cubic AlP, substitutional C on the Al site by hybrid DFT (HSE06) => shortest C–P bond length, q = +1 2.01 angstrom, magnitude of the C displacement from its lattice site for defect charge +1 0.01 angstrom, shortest C–P bond length, q = 0 2.00 angstrom, magnitude of the C displacement from its lattice site for defect charge 0 0.02 angstrom, shortest C–P bond length, q = -1 2.04 angstrom, magnitude of the C displacement from its lattice site for defect charge -1 0.01 angstrom
cubic GaP, C interstitial by DD-RSH-CAM => shortest C–P bond length, q = +1 1.75 angstrom, shortest C–P bond length, q = 0 1.75 angstrom, shortest C–P bond length, q = -1 1.74 angstrom, shortest C–P bond length, q = -2 1.79 angstrom
ordered InAs0.25P0.75 (space group P-43m), C interstitial, an ordered alloy by DD-RSH-CAM => shortest C–P bond length, q = +2 1.59 angstrom, shortest C–P bond length, q = +1 1.64 angstrom, shortest C–P bond length, q = 0 1.69 angstrom
zinc-blende InP (space group F-43m), interstitial C by r²SCAN+rVV10 (remark: this charge state isn't settled) => shortest C–P bond length, q = +2 1.60 angstrom, shortest C–P bond length, q = +1 1.65 angstrom, shortest C–P bond length, q = 0 1.70 angstrom